DFT results

Mg2Sc2S3Te2 (No. 164) was studied in rSCAN (remark: doubtful: it includes the strain energy of another functional's geometry), where its formation energy from the elements equals -1.43 eV/atom.